First-principles data

r2SCAN predicts that NbCuGe₂ in P4/nmm has an average Bader volume per Nb atom of 14.5 Å³, an average Bader volume per Cu atom of 12.2 Å³ and an average Bader volume per Ge atom of 16.9 Å³.